Simulation summary

Pd (#225), interstitial C, under 1 bar each of CH4 and H2, if no compound forms | r2SCAN+rVV10 on rescaled r2SCAN geometries (remark: the same calculation in r2SCAN missed its lab check on heats of solution; run without spin, though r2SCAN would give the crystal moments; beyond the dilute limit, so only a formal value) | log10 of the equilibrium concentration of dissolved C in atoms per host atom at 800 °C -0.2